Simulation summary

| crystal | symmetry | method | remark | incompressibility [GPa] | measured |
|---|---|---|---|---|---|
| RbCaSbCl6 | P312, No. 149 | r2SCAN meta-GGA | - | 14 | - |
| Zn7Ni | Fm-3m | SevenNet-0 (machine-learned potential) | - | 100 | - |
| PbTaNO2 | Imma, No. 74 | SevenNet-0 (machine-learned potential) | - | 185 | - |
| Ru5Mo3 | P4/mmm | HSE06 hybrid DFT | doubtful: the cell is unstable against strain in DFT | 288 | - |
| K2PdH3Cl | Amm2, No. 38 | DFT (PBEsol) | - | 12 | - |
| La2Au6Al | P-3m1 | MACE-MPA-0 (machine-learned potential) | - | 81 | - |
| wurtzite AlSb | - | DFT (PBEsol) | - | 54 | AlSb (zincblende, F-43m): bulk modulus = 58 GPa |
| La2RhCuB2N2 | P-4m2 | PET-OMat-S (machine-learned potential) | - | 148 | - |
| ScGaB2O6 | R-3, No. 148 | SevenNet-0 (machine-learned potential) | - | 162 | - |
| Fr4HgP2 | R-3m, No. 166 | r2SCAN meta-GGA | - | 14 | - |
| CaPbZn2O2S2 | P3m1, No. 156 | rev-vdW-DF2 | - | 72 | - |
| Nb2Fe2In | P4/mbm, No. 127 | MACE-MPA-0 (machine-learned potential) | - | 142 | - |